Formula	Case	Theory	Smallest eigenvalue of the on-site force-constant matrix of C [eV/Å²]	Intermediate principal on-site spring constant k_mid of carbon [eV/Å²]	on-site IFC of C (stiffest axis) [eV/Å²]
β-silicon nitride	point defect C_i, q = -2	HSE	22.8	36.3	39.0